one Re atom on free-standing monolayer h-BN with a six-atom hole (one ring) whose 6 rim atoms each carry one H, where it lands, in a periodic sheet of 72 atoms / r²SCAN+rVV10 / highest filled level relative to the vacuum (on the atom's side): -4.70 eV / lowest empty level relative to the vacuum (on the atom's side): -2.79 eV